When AlSe (aluminum monoselenide) (R3m, #160) is calculated with r2SCAN+rVV10, the K0 is 31 GPa. We ran r2SCAN+rVV10 on PrAsO3 (P21/c, #14) and found that its K0 is 92 GPa. We ran r2SCAN meta-GGA on Ag8Se (I4/mmm, #139) and found that its K0 is 95 GPa. When SrTm2S4 (Pnma) is calculated with r2SCAN meta-GGA, the K0 is 69 GPa. We ran DFT (PBEsol) on chalcopyrite copper aluminum telluride and found that its K0 is 58 GPa. We ran r2SCAN meta-GGA on BaZnP2O7 (barium zinc pyrophosphate) (P-1, #2) and found that its K0 is 61 GPa. We ran r2SCAN meta-GGA on MgGa2SnN4 (Pc, #7) and found that its K0 is 163 GPa. When PaSbO5 (Cmce) is calculated with r2SCAN meta-GGA, the K0 is 126 GPa. We ran r2SCAN+U+rVV10 on orthorhombic neodymium chromite and found that its K0 is 198 GPa. We ran r2SCAN meta-GGA on K2CuSb (Cmcm, #63) and found that its K0 is 20 GPa. When Cr3AlC2 MAX phase (P63/mmc) is calculated with DFT (PBEsol), the K0 is 215 GPa. We ran r2SCAN+rVV10 on C6O3N6 (P21) and found that its K0 is 11 GPa.